DFT results

Ca2Pt2ZnIn3 (Cm) was studied in DFT (r2SCAN) (remark: metallic, and in good metals electrons carry most of the heat), where its B/G ratio equals 2.70, its longitudinal speed of sound equals 3.55 km/s, its S-wave velocity V_S equals 1.77 km/s, its average sound velocity equals 1.98 km/s, its T_D equals 212 K and its minimum lattice thermal conductivity κ_min equals 0.51 W/m-K.
Within DFT (r2SCAN), NdZnTl intermetallic (P6_3/mmc) (remark: metallic, and in good metals electrons carry most of the heat) is found to have a B/G ratio of 1.40, a longitudinal speed of sound of 3.71 km/s, a S-wave velocity V_S of 2.24 km/s, an average sound velocity of 2.48 km/s, a T_D of 254 K and a minimum lattice thermal conductivity κ_min of 0.54 W/m-K.
Within DFT (r2SCAN), PtAu2Zn7 (P3m1) (remark: metallic, and in good metals electrons carry most of the heat) is found to have a B/G ratio of 8.62, a longitudinal speed of sound of 3.45 km/s, a S-wave velocity V_S of 1.09 km/s, an average sound velocity of 1.24 km/s, a T_D of 145 K and a minimum lattice thermal conductivity κ_min of 0.48 W/m-K.
Within r2SCAN+rVV10, C5H6NO7V3 (P21) is found to have a B/G ratio of 2.18, a longitudinal speed of sound of 4.14 km/s, a S-wave velocity V_S of 2.21 km/s, an average sound velocity of 2.47 km/s, a T_D of 330 K and a minimum lattice thermal conductivity κ_min of 0.96 W/m-K.
lanthanum beryllium chromium sulfide (La3BeCrS7) (P6_3) was studied in DFT (r2SCAN), where its B/G ratio equals 1.82, its longitudinal speed of sound equals 4.85 km/s, its S-wave velocity V_S equals 2.74 km/s, its average sound velocity equals 3.04 km/s, its T_D equals 322 K and its minimum lattice thermal conductivity κ_min equals 0.72 W/m-K.
manganese iron chromium oxide (Mn3FeCr8O16) (Cm) was studied in r2SCAN+U, where its B/G ratio equals 2.67, its longitudinal speed of sound equals 7.57 km/s, its S-wave velocity V_S equals 3.79 km/s, its average sound velocity equals 4.25 km/s, its T_D equals 574 K and its minimum lattice thermal conductivity κ_min equals 1.7 W/m-K.
Within r2SCAN+U, magnesium nickel cobalt oxide (Mg14NiCoO16) (Pmmm) is found to have a B/G ratio of 1.32, a longitudinal speed of sound of 9.29 km/s, a S-wave velocity V_S of 5.71 km/s, an average sound velocity of 6.30 km/s, a T_D of 892 K and a minimum lattice thermal conductivity κ_min of 2.6 W/m-K.
Cs2SbCl6 (I4_1/amd) was studied in r2SCAN+rVV10, where its B/G ratio equals 1.78, its longitudinal speed of sound equals 2.59 km/s, its S-wave velocity V_S equals 1.47 km/s, its average sound velocity equals 1.63 km/s, its T_D equals 155 K and its minimum lattice thermal conductivity κ_min equals 0.31 W/m-K.